Calculated properties

Crystal; Symmetry; System; Theory; Remark; Transition level above the bulk valence band (+1/0, in the bulk) [eV]; Transition level above the bulk valence band (0/-1, in the bulk) [eV]
Si (elemental silicon); Fd-3m; cobalt on the silicon site at the undissociated 60° dislocation, Burgers vector 1/2⟨110⟩, line along ⟨110⟩, glide plane (111), core structure: glide set, with a 5/7 ring and its core atoms paired along the line, one defect per 15.4 Å of line; r²SCAN; not checked against measurements; 0.19; 0.49